Calculated properties

InSeO5H in P-1, #2; HSE06+D3; net magnetic moment μ 0.00 μ_B/atom